Computed values

InAl3As4 (space group P-43m), Be on In's site, an ordered alloy by HSE06 => nearest-neighbor Be-As distance (charge state -1) 2.31 Å, off-center displacement of Be (charge state -1) 0.01 Å